Calculated properties

Within r2SCAN, hcp Ru Σ7 (0001) twist grain boundary containing Si (substitutional at a Ru site 1.1 Å from the GB plane, one solute per 1.33 nm²) (remark: this method missed its lab check) is found to have an E_seg relative to a substitutional site in bulk Ru (negative if bound) of -0.37 eV.